{"formula": "amorphous HfO2 with 6.7 OH per 100 Å² of surface", "case": "reaction O-H* + Y(MeCp)3 → O-Y(MeCp)2* + MeCpH (Y(MeCp)3 = tris(methylcyclopentadienyl)yttrium) at a full inhibitor layer of butanethiol (bound by BuSH + OH* → C4H9S* + H2O; 3.3 per nm²), 1.19 nm² cell", "xc": "HSE06-D3(BJ)//r²SCAN+rVV10", "remark": "not checked against measurements; a spectator ligand has slipped on or left its metal; a surface atom is drawn up, over an unknown barrier; one patch of a glass that a learned potential made", "ΔEr for forming the adsorbed products from the non-interacting reactants [eV]": 0.78}
{"formula": "bare W(110) slab", "case": "reaction MoOCl4 → MoOCl3* + Cl* at a full inhibitor layer of butanethiol (bound by BuSH → C4H9S* + ½ H2; 6.1 per nm²), 1.48 nm² cell", "xc": "rev-vdW-DF2//r²SCAN+rVV10", "remark": "not checked against measurements; the inhibitors move aside, over an unknown barrier", "ΔEr for forming the adsorbed products from the non-interacting reactants [eV]": -0.46}
{"formula": "(2×1)-reconstructed Si(100) with each dimer capped by one OH and one H (OH groups all on the same side of the row)", "case": "reaction Si-H* + RuCp2 → Si-Ru(C5H5)* + CpH (with further changes of bonds; RuCp2 = bis(cyclopentadienyl)ruthenium), 1.18 nm² cell", "xc": "HSE06-D3(BJ)//r²SCAN+rVV10", "remark": "not checked against measurements", "annealed-surface reaction energy, separated reactants to separated products [eV]": 0.53}
{"formula": "TiN(111), with a full layer of O in the places of the next N, and H on one O in three, carrying the product of O-H* + RuCpEt(CO)2 → O-RuEt(CO)2* + CpH", "case": "reaction RuEt(CO)2* + H2 → RuH(CO)2* + C2H6, 0.93 nm² cell", "xc": "r²SCAN+rVV10", "remark": "not checked against measurements; the precursor's own reaction is doubtful", "ΔEr for forming the adsorbed products from the non-interacting reactants [eV]": 0.84, "reaction energy between isolated reactants and isolated products [eV]": 1.02, "energy of desorption of the volatile product [eV]": 0.18}
{"formula": "amorphous SiO2 with 4.1 OH per nm²", "case": "reaction O-H* + Mo(MeCp)(CO)2(NO) → O-Mo(CO)2(NO)* + MeCpH (Mo(MeCp)(CO)2(NO) = dicarbonyl(methylcyclopentadienyl)(nitrosyl)molybdenum) at a full inhibitor layer of acetic acid (bound by AcOH + OH* → C2H3O2* + H2O; 3.4 per nm²), less one molecule per cell,, 1.45 nm² cell", "xc": "HSE06-D3(BJ)//r²SCAN+rVV10", "remark": "not checked against measurements; one patch of a glass that a learned potential made; the slab has a lower form", "ΔEr for forming the adsorbed products from the non-interacting reactants [eV]": -0.32, "reaction energy between isolated reactants and isolated products [eV]": 0.25}
{"formula": "OH-terminated a-MoO3 (4.1 OH/nm²) as a model for molybdenum native oxide", "case": "reaction O-H* + Ru(EtCp)2 → O-Ru(EtCp)* + EtCpH (Ru(EtCp)2 = bis(ethylcyclopentadienyl)ruthenium) at a full inhibitor layer of ethanol (bound by EtOH + OH* → C2H5O* + H2O; 3.4 per nm²), 1.46 nm² cell", "xc": "rev-vdW-DF2//r²SCAN+rVV10", "remark": "not checked against measurements; one patch of a glass that a learned potential made", "ΔEr for forming the adsorbed products from the non-interacting reactants [eV]": -0.43, "reaction energy between isolated reactants and isolated products [eV]": 0.63}
{"formula": "Ru(0001) precovered with one monolayer of H in threefold fcc hollows", "case": "reaction Hf(MeCp)2Me(OMe) → Hf(MeCp)2(OMe)* + Me* (Hf(MeCp)2Me(OMe) = methoxo(methyl)bis(methylcyclopentadienyl)hafnium), 1.01 nm² cell", "xc": "optB88-vdW//r²SCAN+rVV10", "remark": "not checked against measurements", "ΔEr for forming the adsorbed products from the non-interacting reactants [eV]": -0.43}
{"formula": "amorphous Al2O3 with 7.2 OH per nm²", "case": "reaction ZnEt2 → ZnEt* + Et* (ZnEt2 = diethylzinc), 1.11 nm² cell", "xc": "rev-vdW-DF2//r²SCAN+rVV10", "remark": "not checked against measurements; one patch of a glass that a learned potential made; other bonds change too; the slab has a lower form", "ΔEr for forming the adsorbed products from the non-interacting reactants [eV]": 0.03}
{"formula": "bare Cu(111) slab", "case": "reaction SiC4H11* → C4H9* + SiH* + H* at a full inhibitor layer of butylsilane (bound by SiH3(nBu) → SiC4H11* + ½ H2; 6.1 per nm²), 1.48 nm² cell", "xc": "RPBE//r²SCAN+rVV10", "remark": "r2SCAN+rVV10 missed its lab check on layers' densities and losses; other bonds change too; the products may lie far above their lowest places", "ΔE_rxn (adsorbed products) [eV]": 1.46}
{"formula": "bare Mo(110)", "case": "reaction MoF6 → MoF4* + F* + F* at a full inhibitor layer of aniline (bound by aniline → C6H6N* + ½ H2; 2.6 per nm²), less one molecule per cell,, 1.54 nm² cell", "xc": "rev-vdW-DF2//r²SCAN+rVV10", "remark": "not checked against measurements", "ΔEr for forming the adsorbed products from the non-interacting reactants [eV]": -3.64}
{"formula": "distorted bare cubic TaN(100) surface", "case": "reaction HfCp(OMe)3 → C8H13HfO3* + H* (by C-H scission, with the H going to the surface's N; HfCp(OMe)3 = (cyclopentadienyl)trimethoxohafnium), 1.54 nm² cell", "xc": "RPBE//r²SCAN+rVV10", "remark": "not checked against measurements; a structure isn't fully relaxed; its electronic state is in doubt; the ideal slab's distortion is peculiar to this cell", "ΔE, separated reactants → adsorbed products, annealed surface [eV]": -0.29}
{"formula": "hydroxylated (0001) surface of hexagonal La2O3 with 10.0 OH groups per nm²", "case": "reaction Ru(tmm)(CO)3 → RuC7H6O3* (in which the surface's O-H bond parts; Ru(tmm)(CO)3 = tricarbonyl(trimethylenemethane)ruthenium), 1.20 nm² cell", "xc": "HSE06-D3(BJ)//r²SCAN+rVV10", "remark": "not checked against measurements; the slab has a lower form; the surface has many forms, and lower ones may exist", "ΔEr for forming the adsorbed products from the non-interacting reactants [eV]": -1.41}